{"formula": "BaRhGeSi2", "sg": "I4mm", "xc": "PET-OMat-S (machine-learned potential)", "atomic volume [Å³/atom]": 20.3}
{"formula": "MnFe2ZnN", "sg": "P4/mmm", "case": "+2% biaxial strain in the (110) plane, other dimensions held", "xc": "PBEsol+SOC", "electronic density of states near the Fermi level (within about 0.2 eV) [states/eV per atom]": 1.000, "largest local spin magnetic moment μ_spin [Bohr magnetons]": 3.040, "max. abs. orbital moment on a single atom [Bohr magnetons]": 0.072}
{"formula": "tetragonal Ni₆SiAs", "sg": "P4/mmm, #123", "xc": "vdW-DF-C09", "remark": "doubtful: it includes the strain energy of another functional's geometry", "heat of formation [eV atom⁻¹]": -0.32}
{"formula": "orthorhombic Zn₄SSeTe₂", "sg": "Amm2, #38", "xc": "PET-OMat-S (machine-learned potential)", "incompressibility [GPa]": 51}
{"formula": "MgCdO2", "sg": "R3m", "xc": "PBEsol", "incompressibility [GPa]": 107}
{"formula": "MgTe", "sg": "Fm-3m", "measured": "MgTe (phase not stated): zone-centre TO phonon 235 cm⁻¹ (300 K, Raman spectroscopy)", "xc": "r2SCAN", "remark": "without LO-TO splitting", "top zone-centre optical mode [1/cm]": 145}
{"formula": "monoclinic In₂Te₅", "sg": "C2/m, #12", "case": "[010] axis strained uniaxially by +2.25%", "xc": "HSE06+D3(BJ)", "remark": "without LO-TO splitting", "top zone-centre optical mode [1/cm]": 209}
{"formula": "monoclinic RbKP₂F₈", "sg": "C2, #5", "xc": "PET-MAD-S 1.6 (machine-learned potential)", "lowest q = 0 optical phonon frequency ν_opt (minus sign if imaginary) [1/cm]": 41.99}
{"formula": "HfO2", "sg": "P42/nmc", "measured": "HfO2 (phase not stated): Poisson's ratio 0.25 (bulk value)", "xc": "PET-OMAD-S (machine-learned potential)", "C44 [GPa]": 28.44, "ν (Hill average)": 0.323}
{"formula": "monoclinic AgHBrI", "sg": "Pm, #6", "xc": "HSE06", "calculated minimum direct band gap [eV]": 2.829}
{"formula": "trigonal TaHfInC", "sg": "P3̄m1, #164", "xc": "rev-vdW-DF2", "calculated VBM–CBM gap [eV]": 0.00}
{"formula": "CsKBe2Br6", "sg": "Cm", "case": "+0.75% biaxial strain in the (100) plane", "xc": "r2SCAN", "average high-frequency dielectric constant": 2.738, "isotropically averaged refractive index n(λ → ∞)": 1.655}